First-principles data

Task: estimate the PBEsol result for CoNbO3 in R-3.
Answer: lowest zone-center optical phonon frequency (negative if imaginary) 130.9 cm-1

Task: estimate the WC result for ordered Ge0.25Si0.75O2 in C2/m.
Answer: computed VBM–CBM gap 4.0 eV

Task: estimate the PET-OMat-S (machine-learned potential) result for Sn2PbTe3 in Immm.
Answer: volume 34 Å^3/atom

Task: estimate the HSE06 result for Sr2Ca2Mg2P2BiSb in Cm (remark: without LO-TO splitting).
Answer: highest-frequency Γ mode without LO–TO splitting 303 cm-1